Compound  Space group  Theory  Formation energy from the elements [eV atom⁻¹]
CaPaCl6 (calcium protactinium chloride)  C2/m, No. 12  r²SCAN+rVV10  -2.45
Nb-W-Mo compound Nb5W5Mo2  C2/m, No. 12  r²SCAN  -0.07
Y4Si7 (yttrium silicide)  C2/m, No. 12  r²SCAN  -0.63
eight-layer shifted hexagonal perovskite Ba8CoNb6O24  -  r²SCAN+U  -3.21
RbLiPa2Te5 (rubidium lithium protactinium telluride)  I4/mcm, No. 140  r²SCAN+rVV10  -1.15
C15H11NO3S  P-1, No. 2  r²SCAN+rVV10  -0.15
CaMg14CoO16 (calcium magnesium cobalt oxide)  Pmmm, No. 47  r²SCAN+U  -2.91
BaZr2Bi2  I4/mmm  r²SCAN+rVV10  -0.62
Ba-Mg-Cu compound BaMg2Cu  Cmcm, No. 63  r²SCAN  -0.07
Lu2MoO6  I41/acd  r²SCAN  -3.14
La-Ru-In compound La8Ru2In  C2/m, No. 12  r²SCAN  -0.24
Sr-Ir-Zn compound Sr2Ir3Zn9  C2/c, No. 15  r²SCAN  -0.31
Hf-Ag-Au compound Hf2Ag3Au  P4mm, No. 99  r²SCAN  -0.15
Sr-Ag-Bi compound SrAgBi2  I4/mmm, No. 139  r²SCAN+rVV10  -0.49
Zr-Bi compound ZrBi4  I-42m, No. 121  r²SCAN+rVV10  -0.12
Mn7Fe3  P21  r²SCAN  0.09
Mn2P3 (manganese phosphide)  C2/m, No. 12  r²SCAN  -0.42
Y-Pd-Sn compound Y3PdSn2  Pnma, No. 62  r²SCAN  -0.92
K3Ac2ScS6 (potassium actinium scandium sulfide)  C2/m, No. 12  r²SCAN+rVV10  -2.10
Ca4RhPt  C2/c  r²SCAN  -0.59
NaNpTiO6  P-31c  r²SCAN  -2.75
Ba2AuS (barium gold sulfide)  Pmmn, No. 59  r²SCAN+rVV10  -1.50
NaCaPuBr6  P-31c  r²SCAN+U  -2.05
Ba-Zn-Ga-Al compound Ba2ZnGa3Al4  P-4m2, No. 115  r²SCAN  -0.39
Y5Ag4Al  P4/mmm  r²SCAN  -0.35
Ba-Cu-Ga compound BaCu2Ga2  I4/mmm, No. 139  r²SCAN  -0.27
HfPtSi2 (hafnium platinum silicide)  Cmcm, No. 63  r²SCAN  -0.78
Rb2WS4 (rubidium tetrathiotungstate)  Pnma, No. 62  r²SCAN+rVV10  -1.17
SnSiSe4  P-42c, No. 112  r²SCAN+rVV10  -0.44
VCrAlC  P-3m1  r²SCAN  -0.35
ZrTa2B6 (zirconium tantalum boride)  P6/mmm, No. 191  r²SCAN  -0.81
In2Ga4Bi  P2/m  r²SCAN  0.12